Simulation summary

r2SCAN+D3(BJ)-ATM run on LuCdPO (R3̄m) finished: volume per atom = 17.5 Å3/atom
DFT (LDA) run on LuZnNO (P4/mmm) finished: density of electronic states g(E) within roughly 0.2 eV on either side of the Fermi level = 0.025 states/eV per atom
SCAN run on Na₂BaSiTe₄ (I4̄2m) finished: volume per atom = 34.9 Å3/atom
r2SCAN+D3(BJ) run on CaMgVI₆ (P312) (remark: without LO-TO splitting) finished: highest phonon wavenumber at q = 0 (without LO–TO splitting) = 229 1/cm